DFT results

According to mBEEF, YGa3As2N2 [Pmm2, #25] (remark: doubtful: it includes the strain energy of another functional's geometry) has an energy of mixing from YGa3N4 and YGa3As4 in the Pmm2 structure of 138.8 meV/atom.